First-principles data

Calculations on Mn2(SO4)3 [C2/c] with r2SCAN+U shifted to the HSE06 gap yield a RI at 589 nm (27° from the c axis) of 1.78, a refractive index along the b axis at 589 nm of 1.99 and a n (λ = 589 nm, E at 58° to a) of 2.00.